Computed values

With harmonic transition-state theory on rev-vdW-DF2, we obtain for the reaction of adsorbed cyclo[C(CH2CH3)(O)CHCCHCH] with adsorbed O to adsorbed cyclo[C(CH2CH3)(O)CHCCCH] and OH on Ir(100) (remark: this method missed its lab check on barriers) a log10 of the site-normalized forward rate constant in s⁻¹ at unit coverages, 200 °C of 1.9, a log10 of the site-normalized forward rate constant in s⁻¹ at unit coverages, 300 °C of 3.8, a log10 of the site-normalized forward rate constant in s⁻¹ at unit coverages, 400 °C of 5.2 and a log10 of the reverse rate constant in s⁻¹ at 300 °C, per site at unit coverages of 2.9.